Q: What does Stillinger-Weber (force field) give for HgCd2Te3 (space group Cmc21, No. 36)?
A: The atomic volume is 33.9 Å3/atom.

Q: What does EAM (force field) give for Ag6PdMg (space group Fmmm, No. 69)?
A: The atomic volume is 17.3 Å3/atom.

Task: estimate the DFT (r2SCAN) result for InZr2 (space group C2/m, No. 12).
Answer: atomic volume 22.7 Å3/atom

Q: What does DFT (PBEsol) give for Ti4Nb3MoFe4 (space group P2/m)?
A: The atomic volume is 14.7 Å3/atom.

Task: estimate the DFT (r2SCAN) result for AlKFr2Cl6 (space group Fm-3m, No. 225).
Answer: atomic volume 30.6 Å3/atom

Task: estimate the hybrid DFT (HSE06) result for Cr3Pd (space group Pm-3n).
Answer: atomic volume 12.1 Å3/atom

Task: estimate the PET-OMat-S (machine-learned potential) result for WTi2B2 (space group P4/mbm, No. 127).
Answer: atomic volume 11.6 Å3/atom

Task: estimate the EAM (force field) result for Fe2MoTi3 (space group P4/mmm, No. 123).
Answer: atomic volume 14.9 Å3/atom

Q: What does SevenNet-l3i5 (machine-learned potential) give for Zn4CsPAs2 (space group P4/mmm, No. 123)?
A: The atomic volume is 23.4 Å3/atom.

Q: What does DFT (PBEsol) give for CoV3 (space group Pm-3n, No. 223)?
A: The atomic volume is 12.1 Å3/atom.

Q: What does PET-OMat-S (machine-learned potential) give for Al6GaInCo8 (space group Fmmm, No. 69)?
A: The atomic volume is 12.1 Å3/atom.

Task: estimate the DFT (LDA) result for AsP3 (space group R3).
Answer: atomic volume 19.0 Å3/atom

Task: estimate the DFT (PBEsol) result for Cu2Al2Se2TeS (space group P1).
Answer: atomic volume 21.7 Å3/atom

Q: What does DFT (r2SCAN) give for strontium nitride fluoride (Sr2NF) (space group Fd-3m, No. 227)?
A: The atomic volume is 18.8 Å3/atom.

Q: What does DFT (r2SCAN) give for Ga5InN3PAs2 (space group Cm, No. 8)?
A: The atomic volume is 17.1 Å3/atom.

Q: What does DFT (r2SCAN) give for AuCsS (space group Cmcm, No. 63)?
A: The atomic volume is 34.0 Å3/atom.